Computed values

Compound, System, Functional, Remark, Band composition (share of the assigned motion) [%]
(101) surface of α-cristobalite SiO2 with 4.9 Q³ silanols/nm², "band of the Zr-O stretch of O bonded to Hf and Zr (mixed with the Hf-O stretch of O bonded to Hf and Zr; one mode per cell) at the reacting site after the step Hf-O-H* + ZrCl4 → Hf-O-ZrCl3* + HCl (earlier: HfCl4 binds at O-H and loses Cl as HCl, then H2O replaces the grafted group's Cl with OH, releasing HCl (three times)), 1.6 nm² cell", r2SCAN+rVV10, "the product may have lower forms; less sure, as it couples to atoms that were held", 36